K2Ca2NpO6 (C2/m) was studied in r2SCAN+U, where its magnitude of e²qQ/h at the Ca site equals 3.29 MHz and its highest Ca NQR frequency equals 0.705 MHz.
the cesium mercury beryllium iodide Cs2HgBe2I6 (P-1) was studied in r2SCAN+rVV10, where its magnitude of e²qQ/h at the Be site equals 0.338 MHz and its highest Be NQR frequency equals 0.186 MHz.
Within r2SCAN+U+rVV10, MnH2Br4 (P-1) is found to have a magnitude of e²qQ/h at the H site of 0.101 MHz and a highest H NQR frequency of 0.077 MHz.
GdCoTeO6 (P-31c) was studied in r2SCAN+U, where its magnitude of e²qQ/h at the Co site equals 0.262 MHz, its highest Co NQR frequency equals 0.056 MHz, its Te-site V_zz equals 3.99 ×10²¹ V/m², its Te quadrupolar asymmetry parameter η_Q equals 0.00, its O-site V_zz equals -9.92 ×10²¹ V/m² and its O quadrupolar asymmetry parameter η_Q equals 0.85.
Within r2SCAN+U+rVV10, the cesium manganese actinium bromide CsMnAcBr6 (P-31c) is found to have a magnitude of e²qQ/h at the Br site of 70.2 MHz and a highest Br NQR frequency of 39.5 MHz.
Within r2SCAN, CsCaH2F (P4/mmm) is found to have a magnitude of e²qQ/h at the Ca site of 1.64 MHz, a highest Ca NQR frequency of 0.352 MHz, a H-site V_zz of 0.36 ×10²¹ V/m², a H quadrupolar asymmetry parameter η_Q of 0.02, a magnitude of e²qQ/h at the H site of 0.025 MHz and a highest H NQR frequency of 0.019 MHz.
Within r2SCAN, ScZrCo2 intermetallic (P4/mmm) is found to have a magnitude of e²qQ/h at the Zr site of 2.87 MHz, a highest Zr NQR frequency of 0.860 MHz, a Co-site V_zz of -0.21 ×10²¹ V/m², a Co quadrupolar asymmetry parameter η_Q of 0.00, a magnitude of e²qQ/h at the Co site of 2.12 MHz and a highest Co NQR frequency of 0.454 MHz.
MgHf2Rh2 intermetallic (P4/mbm) was studied in r2SCAN, where its magnitude of e²qQ/h at the Hf site equals 1331 MHz, its highest Hf NQR frequency equals 276 MHz, its Rh-site V_zz equals 4.93 ×10²¹ V/m² and its Rh quadrupolar asymmetry parameter η_Q equals 0.18.
SrLaI4 (C2/c) was studied in r2SCAN+rVV10, where its magnitude of e²qQ/h at the La site equals 42.7 MHz and its highest La NQR frequency equals 8.93 MHz.
Mg2Pd2Ga intermetallic (C2/c) was studied in r2SCAN, where its magnitude of e²qQ/h at the Pd site equals 193 MHz, its highest Pd NQR frequency equals 56.8 MHz, its Ga-site V_zz equals -8.40 ×10²¹ V/m², its Ga quadrupolar asymmetry parameter η_Q equals 0.20, its magnitude of e²qQ/h at the Ga site equals 34.7 MHz and its highest Ga NQR frequency equals 17.5 MHz.
Within r2SCAN+rVV10, the lanthanum copper tin selenide La3CuSnSe7 (P6_3) is found to have a magnitude of e²qQ/h at the Cu site of 36.5 MHz, a highest Cu NQR frequency of 18.2 MHz, a Sn-site V_zz of -2.32 ×10²¹ V/m² and a Sn quadrupolar asymmetry parameter η_Q of 0.00.
Within r2SCAN, LaScNi4Ga2 intermetallic (P-6m2) is found to have a magnitude of e²qQ/h at the Sc site of 10.8 MHz, a highest Sc NQR frequency of 2.32 MHz, a Ga-site V_zz of 11.6 ×10²¹ V/m², a Ga quadrupolar asymmetry parameter η_Q of 0.00, a magnitude of e²qQ/h at the Ga site of 47.8 MHz and a highest Ga NQR frequency of 23.9 MHz.
NpI4Cl (I4/m) was studied in r2SCAN+rVV10, where its magnitude of e²qQ/h at the Cl site equals 16.0 MHz and its highest Cl NQR frequency equals 8.19 MHz.
the cesium rubidium manganese hydride Cs2RbMnH6 (I4/mmm) was studied in r2SCAN, where its magnitude of e²qQ/h at the Rb site equals 7.74 MHz, its highest Rb NQR frequency equals 3.87 MHz, its Mn-site V_zz equals -0.54 ×10²¹ V/m², its Mn quadrupolar asymmetry parameter η_Q equals 0.00, its magnitude of e²qQ/h at the Mn site equals 4.32 MHz and its highest Mn NQR frequency equals 1.30 MHz.
BiCuS2 (R-3m) was studied in r2SCAN+rVV10, where its magnitude of e²qQ/h at the Cu site equals 49.8 MHz, its highest Cu NQR frequency equals 24.9 MHz, its S-site V_zz equals 0.49 ×10²¹ V/m², its S quadrupolar asymmetry parameter η_Q equals 0.00, its magnitude of e²qQ/h at the S site equals 0.816 MHz and its highest S NQR frequency equals 0.408 MHz.
Within r2SCAN, KLiCuF6 (C2/m) is found to have a magnitude of e²qQ/h at the Cu site of 19.6 MHz and a highest Cu NQR frequency of 9.80 MHz.
Within r2SCAN, the scandium zirconium vanadium antimonide ScZrV2Sb2 (I4mm) is found to have a magnitude of e²qQ/h at the Zr site of 21.2 MHz, a highest Zr NQR frequency of 6.37 MHz, a V-site V_zz of -1.05 ×10²¹ V/m², a V quadrupolar asymmetry parameter η_Q of 0.16, a magnitude of e²qQ/h at the V site of 1.32 MHz and a highest V NQR frequency of 0.282 MHz.
Within r2SCAN, BaZnSn2 intermetallic (Cmcm) is found to have a magnitude of e²qQ/h at the Zn site of 3.68 MHz and a highest Zn NQR frequency of 1.10 MHz.
Mg8GaAl2 intermetallic (Immm) was studied in r2SCAN, where its magnitude of e²qQ/h at the Al site equals 1.80 MHz and its highest Al NQR frequency equals 0.491 MHz.
CaLaGa3S7 (P21) was studied in r2SCAN, where its magnitude of e²qQ/h at the La site equals 49.2 MHz and its highest La NQR frequency equals 9.70 MHz.
Within r2SCAN, Sc2MnPd (P4/mmm) is found to have a magnitude of e²qQ/h at the Mn site of 19.1 MHz, a highest Mn NQR frequency of 5.73 MHz, a Pd-site V_zz of -6.66 ×10²¹ V/m², a Pd quadrupolar asymmetry parameter η_Q of 0.00, a magnitude of e²qQ/h at the Pd site of 106 MHz and a highest Pd NQR frequency of 31.9 MHz.
the potassium manganese plutonium bromide KMnPuBr6 (P-31c) was studied in r2SCAN+U, where its magnitude of e²qQ/h at the Mn site equals 2.08 MHz, its highest Mn NQR frequency equals 0.598 MHz, its Br-site V_zz equals -11.7 ×10²¹ V/m², its Br quadrupolar asymmetry parameter η_Q equals 0.36, its magnitude of e²qQ/h at the Br site equals 87.2 MHz and its highest Br NQR frequency equals 44.5 MHz.
LiInTeSe (Cc) was studied in r2SCAN+rVV10, where its magnitude of e²qQ/h at the In site equals 11.5 MHz, its highest In NQR frequency equals 1.87 MHz, its Te-site V_zz equals -38.1 ×10²¹ V/m², its Te quadrupolar asymmetry parameter η_Q equals 0.58, its Se-site V_zz equals -22.5 ×10²¹ V/m² and its Se quadrupolar asymmetry parameter η_Q equals 0.74.
Within r2SCAN+rVV10, the potassium nickel chromium selenide K2NiCrSe4 (Fddd) is found to have a magnitude of e²qQ/h at the Ni site of 5.93 MHz, a highest Ni NQR frequency of 2.98 MHz, a Cr-site V_zz of 0.36 ×10²¹ V/m², a Cr quadrupolar asymmetry parameter η_Q of 0.18, a magnitude of e²qQ/h at the Cr site of 1.32 MHz and a highest Cr NQR frequency of 0.665 MHz.
Within r2SCAN, the strontium niobium nitride Sr2NbN3 (Cmc2_1) is found to have a magnitude of e²qQ/h at the Nb site of 63.8 MHz and a highest Nb NQR frequency of 10.5 MHz.
the strontium iridium palladium germanide SrIrPdGe2 (P4/nmm) was studied in r2SCAN, where its magnitude of e²qQ/h at the Pd site equals 134 MHz and its highest Pd NQR frequency equals 40.1 MHz.
the potassium sodium scandium iodide K2NaScI6 (R3) was studied in r2SCAN+rVV10, where its magnitude of e²qQ/h at the Sc site equals 0.689 MHz and its highest Sc NQR frequency equals 0.148 MHz.
Within r2SCAN+rVV10, C7H4BrF2NO (P2_12_12_1) is found to have a magnitude of e²qQ/h at the N site of 3.58 MHz, a highest N NQR frequency of 3.18 MHz, a Br-site V_zz of 76.6 ×10²¹ V/m², a Br quadrupolar asymmetry parameter η_Q of 0.11, a magnitude of e²qQ/h at the Br site of 571 MHz and a highest Br NQR frequency of 286 MHz.
ScTaN2 (R3m) was studied in r2SCAN, where its magnitude of e²qQ/h at the Ta site equals 108 MHz and its highest Ta NQR frequency equals 23.1 MHz.
Ca4In2O (I41/amd) was studied in r2SCAN, where its magnitude of e²qQ/h at the O site equals 0.776 MHz and its highest O NQR frequency equals 0.233 MHz.
V2Mo6Al intermetallic (C2/m) was studied in r2SCAN, where its magnitude of e²qQ/h at the Al site equals 1.58 MHz and its highest Al NQR frequency equals 0.424 MHz.
Within r2SCAN, Ti2Co5ZnB2 (P4/mbm) is found to have a magnitude of e²qQ/h at the Zn site of 3.48 MHz, a highest Zn NQR frequency of 1.04 MHz, a B-site V_zz of -0.28 ×10²¹ V/m², a B quadrupolar asymmetry parameter η_Q of 0.60, a magnitude of e²qQ/h at the B site of 0.270 MHz and a highest B NQR frequency of 0.143 MHz.